When zinc cyanamide (R-3m, no. 166) is calculated with r²SCAN, the electronic dielectric constant is 4.49, the lowest optical phonon frequency ω_opt(Γ) is 175 cm-1 and the ω_max(Γ) with LO–TO splitting is 2247 cm-1.
When KNa2Pb3Mg3In3Se12 (Imma, no. 74) is calculated with r²SCAN, the electronic dielectric constant is 11.82, the frequency of the lowest-lying optical mode is 29 cm-1, the ω_max(Γ) with LO–TO splitting is 280 cm-1, the mean Born dynamical charge on In is 5.56 e and the largest principal refractive index is 3.62.
We ran HSE06, on the structure from r2SCAN+U on nickel metasilicate (R-3, no. 148) and found that its electronic dielectric constant is 3.69.
We ran r2SCAN+U on TiWO5 (P21/c, no. 14) and found that its electronic dielectric constant is 5.85, its lowest optical phonon frequency ω_opt(Γ) is 54 cm-1, its ω_max(Γ) with LO–TO splitting is 995 cm-1, its lowest polar transverse optical phonon frequency ωTO is 101 cm-1 and its birefringence Δn at zero frequency is 2.22.
We ran r²SCAN on Sr2Ga2O5 (Pbca, no. 61) and found that its electronic dielectric constant is 3.35, its lowest optical phonon frequency ω_opt(Γ) is 51 cm-1 and its ω_max(Γ) with LO–TO splitting is 753 cm-1.
We ran r²SCAN on CaDyTiNbO4N2 (Pc, no. 7) and found that its electronic dielectric constant is 7.13, its lowest optical phonon frequency ω_opt(Γ) is -22 cm-1 and its ω_max(Γ) with LO–TO splitting is 927 cm-1.
We ran HSE06, on the structure from r2SCAN+U on copper titanate (Cc, no. 9) and found that its electronic dielectric constant is 5.45.
In experiments on GaP (F-43m), the electronic permittivity is 9.11 (zincblende, 300 K, derived from refractive index data). We ran r2SCANh on zinc blende gallium(III) phosphide (F-43m, no. 216) and found that its electronic dielectric constant is 8.88, its lowest optical phonon frequency ω_opt(Γ) is 364 cm-1 and its ω_max(Γ) with LO–TO splitting is 403 cm-1.